[rev-vdW-DF2] Al(N(CH3)2)3 adsorbed on Al/Ni-terminated NiAl(110) precovered with 2.4 acac per nm², 1.64 nm² cell, acac: acetylacetonate: shortest Al-Ni distance (adsorbate Al, surface Ni) = 2.46 angstrom, shortest bond between an Al atom of the adsorbate and an Al atom of the surface = 2.83 angstrom, shortest N-Al distance (adsorbate N, surface Al) = 2.04 angstrom, r_max(Al–N), adsorbate-internal bonds = 1.97 angstrom, r_max(C–N), adsorbate-internal bonds = 1.48 angstrom